Simulation summary

Task: estimate the HSE06 hybrid DFT result for an indium–vacancy defect pair (InHf–VO) in monoclinic hafnium oxide (P2₁/c) (O site with Hf coordination number 3 and average bond distance 2.08 Å, supercell moment 0 μB for charge +1, 1 μB for charge 0) (remark: one charge is never the lowest (negative U); the host also self-traps holes; such energies were too low in their lab check).
Answer: vertical emission energy for recombination of a valence band hole with the defect in charge state 0 2.37 eV and E_abs for hole photoemission to the valence band from q = +1 (vertical) 5.16 eV